compound & symmetry & case & method & remark & result & experiment \\
\hline
FeZrCl₆ & #15 & - & r²SCAN+U+rVV10 & - & shortest Zr–Cl bond length 2.46 Å; shortest Fe–Cl bond length 2.47 Å & - \\
Ca₂ZnN₂ & #139 & - & HSE06 + SOC & - & intrinsic conductivity per unit relaxation time (σ/τ) at T = 900 K 0.00068 ×10¹⁸ per Ω m s & - \\
Sr₄Fe₄O₁₁ & #65 & - & r²SCAN+U & - & dω/dP of the highest-frequency phonon 7.0 cm-1/GPa; mode Grüneisen parameter of the highest-frequency phonon 1.51; lowest mode Grüneisen constant from 50 cm-1 upwards 0.68; B_0 149 GPa & - \\
Sr(H₂PO₂)₂ & #15 & n-type carriers & r²SCAN + SOC & - & maximum PF/τ at 300 K 11 ×10¹⁰ W/(m K² s); maximum PF/τ at 600 K 24 ×10¹⁰ W/(m K² s); maximum PF/τ at 900 K 29 ×10¹⁰ W/(m K² s) & - \\
CuS₂O₇ & #2 & - & HSE06 & - & optical permittivity ε_opt 2.47; index of refraction (n) 1.57; n_max − n_min 0.086; optical reflectivity at photon energies below E_g 0.050; clamped-ion polarisability 10.7 Å³ per formula unit & - \\
In2TiO5 & Cmcm & at 300 K & r2SCAN & - & lattice component of thermal conductivity (κ_l) 5.5 W/m·K; lattice contribution to thermal conductivity in the isotopically pure limit 5.5 W/m·K; lattice thermal conductivity κ_L for 100 nm grains 3.5 W/m·K; lattice thermal diffusivity α_L 2.3 mm²/s; constant-volume heat capacity 2.42 MJ/(m³ K); heat-capacity-weighted anharmonic linewidth-to-frequency ratio in percent 4.0 & - \\
Cs3MnI5 & I4/mcm & - & r²SCAN+U+rVV10 & - & r.m.s. amplitude of thermal vibration of Cs along the c-axis at T = 298 K 0.204 Å; √⟨u_⊥c²⟩ of Cs at 298 K 0.184 Å; r.m.s. amplitude of thermal vibration of Mn along the c-axis at T = 298 K 0.150 Å; √⟨u_⊥c²⟩ of Mn at 298 K 0.183 Å; r.m.s. amplitude of thermal vibration of I along the c-axis at T = 298 K 0.194 Å; √⟨u_⊥c²⟩ of I at 298 K 0.199 Å & - \\
FeNbTe₃ & #11 & - & r²SCAN+rVV10 & - & shortest Fe–Te bond length 2.55 Å; shortest Nb–Te bond length 2.77 Å & - \\
SrVO₂(PO₄) & #14 & hole-type charge carriers & HSE06 + SOC & The holes are so heavy that they may hop rather than move in bands, which the calculation assumes & maximum PF/τ at 300 K 5.5 ×10¹⁰ W/(m K² s); maximum PF/τ at 600 K 8.1 ×10¹⁰ W/(m K² s); maximum PF/τ at 900 K 9.0 ×10¹⁰ W/(m K² s) & - \\
rock-salt NaH & - & - & r2SCAN & - & formation energy from the elements -0.29 eV atom⁻¹ & formation enthalpy -13.6 kcal/mol (298 K) \\
Mn(BF₄)F & #15 & - & r²SCAN+U & - & formation energy from the elements -3.03 eV atom⁻¹ & - \\
In2Sn2O7 & Fd-3m & holes & HSE06 + SOC & - & Seebeck coefficient S at T = 900 K and doping concentration 1e+18 cm⁻³ 794 μV/K; Seebeck coefficient S at T = 900 K and doping concentration 1e+19 cm⁻³ 595 μV/K; Seebeck coefficient S at T = 900 K and doping concentration 1e+20 cm⁻³ 397 μV/K; Seebeck coefficient S at T = 900 K and doping concentration 1e+21 cm⁻³ 205 μV/K & - \\